crystal, symmetry, system, theory, E_form [eV per atom]
ZnYLiO3, "P3m1, #156", -, HSE06, -2.5
KMn4AsTe3, I4mm, -, r2SCAN+rVV10, -0.6
CsNaSn2, Pbca, -, r2SCAN, -0.4
CoHfB4, "Cmmm, #65", -, r2SCAN, -0.6
RuMnVGe, "F-43m, #216", -, r2SCAN, -0.3
Co3W4B2, "Cmmm, #65", -, r2SCAN, -0.1
KCO2F, "P-42_1m, #113", -, r2SCAN, -1.9
In6Hg3Ir2Li, "P6/mmm, #191", -, r2SCAN, -0.1
RuCoCa2O6, "C2/m, #12", -, r2SCAN+U+rVV10, -2.1
Au3Ac3Sb4, "I-43d, #220", -, r2SCAN+rVV10, -1.1
Mn2CsAsS, "Cmcm, #63", -, r2SCAN, -1.0
SbAs3, R3, -, r2SCAN+rVV10, 0.0
ReAg3O5, "P-3, #147", -, r2SCAN, -0.9
Y2ScCu3Al3, Amm2, -, r2SCAN, -0.5
Mo5O14Cl2, Cm, -, r2SCAN, -1.9
Ga4MnCdS8, "P-4, #81", -, r2SCAN+rVV10, -0.9
Pd7Na4As6, "Im-3m, #229", -, r2SCAN, -0.5
K2CoH7, Imm2, -, r2SCAN, -0.2
Na2LiBi, P63/mmc, -, r2SCAN+rVV10, -0.5
ScLiGe2O6, "C2/c, #15", -, r2SCAN, -2.4
ThMgF6, "R-3, #148", spin-paired calculation, r2SCAN+rVV10, -4.1
Be2Ir2Hf, "I4/mmm, #139", -, r2SCAN, -0.7
CuRbO2, "Cmcm, #63", -, PBE, -1.0
ScCuS2, "I-42d, #122", -, HSEsol, -1.4